When Cd on Sn's site in rutile SnO2 in P42/mnm (charge 0, spin 1, about D2h symmetry, nucleus: Sn with 6 O at 2.06 Å, 7.07 Å from the atom with the most spin, mean of 2 alike) is calculated with HSE06 (remark: the isotropic part lacks core polarization), the principal ¹¹⁹Sn hyperfine coupling constant of smallest magnitude is 21.7 MHz, the ¹¹⁹Sn hyperfine A-tensor eigenvalue with the second-largest absolute value is 26.4 MHz and the largest-magnitude principal value of the ¹¹⁹Sn hyperfine tensor is 26.7 MHz.